DFT results

## clean Cu(111) surface, reaction PhSH → SPh* + H* (by S-H scission; PhSH = benzenethiol), A = 0.88 nm² per cell
r²SCAN+rVV10 results
net Bader charge of the reacting Cu atom at the TS: 0.12 e
net Bader charge of the reacting S atom at the TS: -0.12 e
net Bader charge of the reacting H atom at the TS: -0.03 e

## Cu₂O(100) surface bearing 5.6 bridging OH groups per nm², representing the native oxide of copper, reaction [C2H5O]* + HfCl4 → Cl* + [C2H5O]HfCl3 at a full inhibitor layer of ethanol (bound by EtOH + OH* → C2H5O* + H2O; 5.6 per nm²), A = 1.43 nm² per cell
r²SCAN+rVV10 results
remark: an unconfirmed saddle
net Bader charge of the reacting Cu atom at the TS: 0.60 e
net Bader charge of the reacting O atom at the TS: -1.14 e
net Bader charge of the reacting Hf atom at the TS: 2.38 e
net Bader charge of the reacting Cl atom at the TS: -0.62 e